Calculated properties

compound & symmetry & system & method & remark & result & observed \\
\hline
BaIrRhO$_{6}$ & P312 & -0.5% uniaxial strain parallel to [0001] & DFT (r2SCAN) & - & density of states N(E) averaged over approximately E$_{F}$ ± 0.2 eV 0.463 states/eV per atom; E$_{strained}$ − E$_{unstrained}$ 0.096 meV atom⁻¹; σ (uniaxial, tension positive) -0.382 GPa & - \\
MgSeO4 & I-4 & +1.5% biaxial strain in the (001) plane & MS0 & - & calculated band gap 4.73 eV & - \\
Ba$_{2}$ZrTiN$_{4}$ & P4mm & - & DFT-PBEsol & - & elastic constant C$_{13}$ 74.40 GPa; elastic constant C$_{33}$ 128.4 GPa; elastic constant C$_{44}$ 35.09 GPa; Poisson's ratio (Hill) 0.321; polycrystalline longitudinal sound velocity 5.387 km s⁻¹; speed of sound (shear waves, polycrystal) 2.765 km s⁻¹ & - \\
RhPdO$_{2}$ delafossite & - & -3% uniaxial strain parallel to [11-20] & DFT-PBEsol & - & volume 11.7 Å3/atom & - \\
Pd2In3 & P-3m1 & - & hybrid DFT (HSE06) & - & frequency of the lowest Γ-point optical mode (negative values denote imaginary frequencies) 89.20 1/cm & - \\
Pd2Ag2Al & I4/mmm & - & EAM (force field) & doubtful: it relaxed to a cell whose proportions differ from the given one's by over 8% & volume 15.9 Å3/atom & - \\
MgInGaHfO$_{6}$ & R3 & - & DFT (r2SCAN) & - & reciprocal of the direction-averaged inverse hole effective mass 2.443 m_0; highest phonon frequency at q = 0 for the cell used in the calculation 679.0 1/cm; formation energy referenced to the R3 phases of MgGa$_{2}$HfO$_{6}$ and MgIn$_{2}$HfO$_{6}$ 14.50 meV atom⁻¹ & - \\
HfCuAl & P-6m2 & - & hybrid DFT (HSE06) & - & ΔE$_{f}$ -0.36 eV atom⁻¹ & - \\
SrSnS$_{2}$ & R-3m & at the lattice parameters of SrPbS$_{2}$ & DFT (LDA) & without LO-TO splitting & top zone-centre optical mode 238 1/cm & - \\
zirconium carbide & P6/mmm & - & hybrid DFT (HSE06) & doubtful: it includes the strain energy of another functional's geometry & ΔE$_{f}$ -0.16 eV atom⁻¹ & ZrC (fcc metal sublattice, Fm-3m): formation enthalpy -197 kJ/mol (298 K) \\
Mg$_{3}$PI$_{3}$ & Pm & - & TASK & doubtful & average electron effective mass 0.49 m_0 & - \\
Mg6GeO8 & Fm-3m & at 6 GPa & PET-OMat-S (machine-learned potential) & - & average lattice thermal conductivity at 300 K 16.41 W/m-K; lattice thermal conductivity (κ$_{xx}$ + κ$_{yy}$ + κ$_{zz}$)/3 at 300 K with one isotope per element 16.94 W/m-K & - \\
Sc$_{2}$InN$_{3}$ & C2/c & - & GW (G0W0 from HSE06) & - & calculated direct band gap 2.723 eV & - \\
BaCdOSe & P63mc & +0.75% biaxial strain in the (0001) plane & r2SCAN+D4 & - & E$_{strained}$ − E$_{unstrained}$ 0.844 meV atom⁻¹; mean in-plane stress σ$_{∥}$ (positive = tensile) 0.715 GPa & - \\
Sr$_{2}$LaTaO$_{6}$ & C2/m & - & SevenNet-0 (machine-learned potential) & without LO-TO splitting & top zone-centre optical mode 739 1/cm & - \\
V$_{3}$Ag & Cmmm & - & vdW-DF-cx & - & volume 14.1 Å3/atom & - \\
Cd$_{3}$Zn$_{2}$STe$_{4}$ & R3m & - & DFT (r2SCAN) & - & reciprocal of the direction-averaged inverse hole effective mass 0.278 m_0 & - \\
SrSn2 & P-3m1 & - & LDA (VWN) & - & density of states N(E) averaged over approximately E$_{F}$ ± 0.2 eV 0.113 states/eV per atom & - \\
MoNi & Pmma & - & hybrid DFT (HSE06) & - & calculated band gap 0.00 eV & - \\
CaPd2SiAs & I4mm & - & PET-OMat-S (machine-learned potential) & - & ΔE$_{f}$ -0.80 eV atom⁻¹ & - \\
Al2TeSe & C2 & - & DFT-PBEsol & - & density of states N(E) averaged over approximately E$_{F}$ ± 0.4 eV 0.399 states/eV per atom; highest phonon frequency at q = 0 for the cell used in the calculation 297.3 1/cm; formation energy referenced to the Fm-3m phases of AlTe and AlSe 17.36 meV atom⁻¹ & - \\
CoCuAl$_{4}$ & R-3m & - & EAM (force field) & - & volume 16.9 Å3/atom & - \\
In$_{5}$N$_{4}$As & Imm2 & - & PET-OMat-S (machine-learned potential) & - & G$_{H}$ 41.13 GPa; VRH Young's modulus 108.1 GPa; Poisson's ratio (Hill) 0.314; estimated Vickers hardness (empirical correlation) 6.211 GPa; polycrystalline longitudinal sound velocity 4.850 km s⁻¹; speed of sound (shear waves, polycrystal) 2.525 km s⁻¹ & - \\
hcp iridium & P6$_{3}$/mmc & +1.2% biaxial strain parallel to (11-20) & optB88-vdW & - & density of states N(E) averaged over approximately E$_{F}$ ± 0.2 eV 1.292 states/eV per atom; avg. Fermi velocity v$_{F}$ 5.012 10⁵ m/s; E$_{strained}$ − E$_{unstrained}$ 8.019 meV atom⁻¹; mean in-plane stress σ$_{∥}$ (positive = tensile) 6.927 GPa & - \\